First-principles data

Within r2SCAN+rVV10, the etch step *ZrF + HF(g) → *ZrF-F + H (on 1 O), where F is shared with Zr (HF splitting its H-F bond; once the site has reacted with 1 HF) on monoclinic ZrO2 (001) surface without adsorbates (cell area 1.07 nm²) (remark: the surface is metastable, as it has a lower form; charges from the smooth valence density) is found to have a total QTAIM charge of the gas-derived atoms with the reaction products adsorbed of -0.13 e.

The etch step (*N)2SiF2 + H2O(g) → (*N)SiF2(OH) + *NH (H2O breaking the Si-N back bond; once the site has reacted with 1 HF) on NH2/NH-terminated β-Si3N4(10-10) (4.5 NH2/nm², 4.5 NH/nm²) (cell area 1.32 nm²) was studied in r2SCAN+rVV10 (remark: charges from the smooth valence density), where its total Bader charge Q of the gas-derived atoms in the TS structure equals -0.16 e and its total QTAIM charge of the gas-derived atoms with the reaction products adsorbed equals -0.39 e.

Within r2SCAN+rVV10, the etch step F2(g) → 2 F (together on 1 S) (F2 breaking its F-F bond) on monolayer WS2 (1.39 nm² cell) (remark: charges from the smooth valence density) is found to have a total QTAIM charge of the gas-derived atoms with the reaction products adsorbed of -1.21 e.

Within r2SCAN+rVV10, the etch step HF(g) → F (on 1 Al) + H (on 1 O), with the surface's O-Al and O-Al parted (HF splitting its H-F bond, starting over Al and O) on a-Al2O3 surface at a coverage of 7.2 F nm⁻² (cell area 1.11 nm²) (remark: one patch of a glass that a learned potential made; the surface is metastable, as it has a lower form; charges from the smooth valence density) is found to have a total Bader charge Q of the gas-derived atoms in the TS structure of -0.08 e and a total QTAIM charge of the gas-derived atoms with the reaction products adsorbed of -0.14 e.